{"formula": "rhombohedral LiHV2O6", "sg": "R3", "xc": "PET-OMAD-S (machine-learned potential)", "remark": "without LO-TO splitting", "top optical phonon [cm⁻¹]": 1213}